DFT results

Task: estimate the r2SCAN meta-GGA result for a Ga atom (bonded to 4 O; 3.54 Å from the defect) at an O vacancy (charge 0; the missing O was bonded to 3 Ga; nearest metals Ga at 1.3 Å, Ga at 1.8 Å, Ga at 2.9 Å, Zn at 3.4 Å and Ga at 3.5 Å) in amorphous ternary oxide containing gallium and zinc in a mole ratio of 2 to 1 (remark: such values missed their lab check; a learned potential made the glass; includes a lasting rearrangement of the glass).
Answer: quadrupole coupling C_Q of ⁷¹Ga -25.3 MHz and field-gradient asymmetry η 0.57

Q: What does r2SCAN meta-GGA give for a Ga atom (bonded to 4 O; 2.88 Å from the defect) at an O vacancy with one H 2.4 Å away (charge -1; as H on metal; the missing O was bonded to 2 Ga and 1 Zn; the metals nearest to the vacant site are Ga at 1.5 Å, Zn at 1.7 Å, Ga at 2.1 Å, Ga at 2.6 Å and Ga at 2.9 Å) in amorphous Ga-Zn oxide (Ga:Zn = 5:1) (remark: such values missed their lab check; a learned potential made the glass; metals trap two of the electrons)?
A: The quadrupole coupling C_Q of ⁷¹Ga is 13.2 MHz and the field-gradient asymmetry η is 0.62.